First-principles data

crystal & symmetry & system & method & ⟨d_NN⟩ for Ge [Å] & ⟨d_NN⟩ for Sn [Å] \\
\hline
Sn2Ge2SSe2Te & Pm & superlattice period 2 + 2 & rev-vdW-DF2 & 2.595 & 2.666 \\